{"formula": "ZB InAs", "case": "Cl at an interstitial site, using elemental reference phases for the atomic chemical potentials", "xc": "r²SCAN+rVV10 with HSE06 band edges", "remark": "a lower state may be missing; not checked against measurements", "energy of defect formation with the Fermi level at the gap centre [eV]": 0.35, "most stable charge state with the Fermi level at midgap [e]": 1}
{"formula": "ZnO (P63mc) with Sb on 2.78% of the Zn sites (1.2×10²¹ cm⁻³)", "case": "periodic array of neutral dopants, at the undoped r2SCAN lattice, site symmetry 3m, no spin-orbit coupling", "xc": "TASK on r²SCAN geometries", "remark": "not checked against measurements; another form is close in energy, and other methods may prefer it", "mean energy of the Sb p level in the conduction band (above the valence band edge) [eV]": 4.00, "bottom of the Sb p level in the conduction band (above the valence band edge) [eV]": 3.80, "top of the Sb p level in the conduction band (above the valence band edge) [eV]": 4.12, "filling of the Sb p level in the conduction band [%]": 0.0, "share on Sb of the Sb p level in the conduction band [%]": 38}
{"formula": "amorphous In-Ga-Zn-O (In:Ga:Zn = 1:1:2)", "case": "Zn atom (bonded to 4 O; 3.26 Å from the defect) at interstitial H (charge -1; as H on metal; nearest metals In at 1.8 Å, In at 1.9 Å, Zn at 2.2 Å, Zn at 2.9 Å and Zn at 3.2 Å)", "xc": "HSE06 on r²SCAN geometries", "remark": "such values missed their lab check; a learned potential made the glass; usually not the lowest form at this charge; includes a lasting rearrangement of the glass", "C_Q (e²qQ/h) of ⁶⁷Zn [MHz]": 20.5}
{"formula": "amorphous In-Ga-Zn oxide (In:Ga:Zn = 3:2:1)", "case": "In atom (bonded to 6 O; 3.08 Å from the defect) at interstitial H (charge -1; as H on metal; nearest metals Ga at 1.8 Å, In at 2.0 Å, Zn at 2.4 Å, In at 2.5 Å and Ga at 2.8 Å)", "xc": "r2SCAN meta-GGA", "remark": "such values missed their lab check, which had only other elements; a learned potential made the glass; usually not the lowest form at this charge; includes a lasting rearrangement of the glass", "¹¹⁵In quadrupole coupling C_Q (eQV_zz/h) [MHz]": 174, "electric-field-gradient (EFG) asymmetry η": 0.23}
{"formula": "Sb in place of one Al atom 4.1 Å below the Al/Co-terminated CoAl(110) surface", "xc": "rev-vdW-DF2", "remark": "this method missed its lab check on pure metals", "substitutional impurity formation energy (μ_Sb set by gaseous SbH3 minus 3/2 H2, μ_Al by bulk solid Al) [eV]": 0.66}
{"formula": "Ta replacing one Si atom in the outermost atomic layer of the Si-terminated (112) surface of tetragonal WSi2", "xc": "rev-vdW-DF2", "remark": "this method missed its lab check on pure metals", "formation energy of substitutional Ta on the Si site (referenced to the elemental solids) [eV]": 1.36, "segregation energy relative to the equivalent site 4.4 Å below the surface (negative if this site is favored) [eV]": -0.16}
{"formula": "amorphous TiO2 with 4.1 OH per nm²", "case": "reaction O-H* + Ru(tmm)(CO)3 → O-Ru(CO)3(tmm·H)* (Ru(tmm)(CO)3 = tricarbonyl(trimethylenemethane)ruthenium) at a full inhibitor layer of trimethoxy(propyl)silane (bound by Si(nPr)(OMe)3 + H* → SiC5H13O2* + CH4O; 2.0 per nm²), less one molecule per cell,, 1.46 nm² cell", "xc": "optB88-vdW//r²SCAN+rVV10", "remark": "not checked against measurements; one patch of a glass that a learned potential made", "E_TS relative to the separated reactants [eV]": 0.21, "transition-state energy relative to the adsorbed state [eV]": 1.24, "transition-state destabilization by the inhibitor (positive if raised), inhibited minus uninhibited surface at their respective best sites [eV]": 0.11, "reaction energy with the products still adsorbed, referenced to the separated reactants [eV]": -1.00}
{"formula": "c-BN", "case": "Mg replacing B, defect conc. 1E20/cm3, q = +1, 2 unpaired e⁻, excl. free-carrier scattering", "xc": "HSE06 (partly with r²SCAN force constants) + T-matrix and Boltzmann transport", "remark": "the same calculation in r2SCAN missed its lab check on dopants that give free carriers; leaves out scattering by the defect's spin or reorientation; rough, as its spin state depends on the k-points", "LTC at 300 K with the defect modelled solely by its mass difference ΔM [W m-1 K-1]": 640}
{"formula": "gaseous SeCl(NEtMe)", "case": "name: chloro(ethylmethylamido)selenium", "xc": "binary-encounter-Bethe (BEB) theory on Hartree-Fock orbitals with an ωB97M-V threshold", "remark": "not checked against measurements", "peak total electron-impact ionisation cross-section [Å²]": 17.1, "electron energy E_max at peak ionization cross section [eV]": 72}
{"formula": "first intermediate in HF-induced Ge–Sn bond rupture in water for a Ge(OH)3–SnH3 cluster representing GeSn", "case": "3 further explicit waters, etchant at 1 mol/L, associative path; at this point: adduct", "xc": "B3LYP-D4/C-PCM", "Ge(central)–Sn(leaving) bond length [angstrom]": 2.620, "new Ge–F bond length [angstrom]": 1.972, "angle θ between the newly formed bond and the bond to the leaving group (LG) [deg]": 88}
{"formula": "asymmetric 44.4° grain boundary (1 -11 5)/(-1 -1 1) (Σ21) in fcc Rh", "xc": "DFT (PBEsol)", "remark": "not checked against measurements", "grain boundary energy per unit area [J/m2]": 1.64}
{"formula": "the gas-phase protolysis ZrF4 + N2H4 → Zr(NH2NH)F3 + HF", "xc": "r²SCAN-D4//ωB97X-D3(BJ)", "remark": "the same calculation in ωB97M-V missed its lab check on transition metals' reaction enthalpies", "Δ_rH(298 K) [kJ mol⁻¹]": 63.2}
{"formula": "thermally activated (plasma-free) ALD of TaSi2 on TaSi2(10-12) with Si termination, half-cycles in the order Ta(CH3O)5, SiH2Cl2", "case": "doses: 10 Pa for 2 s then 100 Pa for 10 s, with 5 s purges", "xc": "a mean-field microkinetic model on rev-vdW-DF2 (worse than guessing on published processes)", "remark": "this model missed its lab check; growth from the precursor alone may be false; the model has no sink for the precursor's carbon, so any that stays limits growth; saturation is unsure, as dense layers rebuild the surface; no growth of TaSi2, with solid SiC favoured; that may be false, as this functional puts deposition too far uphill; not yet steady", "net per-cycle Si growth at 100 °C [atoms/nm²]": 0.00, "net per-cycle Ta growth at 100 °C [atoms/nm²]": 0.00}
{"formula": "surface step CCHCHC* + O* → CCHCC* + OH* on the (110) face of tungsten", "xc": "harmonic transition-state theory on r²SCAN+rVV10//rev-vdW-DF2", "remark": "the same calculation in rev-vdW-DF2 missed its lab check on barriers", "log10 of the forward reaction rate per site in s⁻¹ at unit coverages and 200 °C": -11.8, "log10 of the forward reaction rate per site in s⁻¹ at unit coverages and 300 °C": -7.4, "log10 of the forward reaction rate per site in s⁻¹ at unit coverages and 400 °C": -4.3, "log10(k_rev/s⁻¹) at 300 °C, per site at unit coverages": 3.6}
{"formula": "La/Ta co-doped tetragonal ZrO2 (P42/nmc) with 3.12% La and 3.12% Ta on the cation sites", "case": "fully relaxed, single Zr30LaTaO64 SQS", "xc": "HSE06 hybrid DFT", "remark": "not checked against measurements", "shortest cell edge in the pseudocubic setting [angstrom]": 5.090, "intermediate pseudo-cubic cell parameter [angstrom]": 5.094, "length of the longest pseudocubic cell edge [angstrom]": 5.239}
{"formula": "SiI* + H* → HI* + Si* step on the Si-terminated (111) facet of CoSi2", "xc": "RPBE//rev-vdW-DF2", "remark": "not checked against measurements", "surface reaction energy ΔE, each adsorbate in its own cell [eV]": 1.39}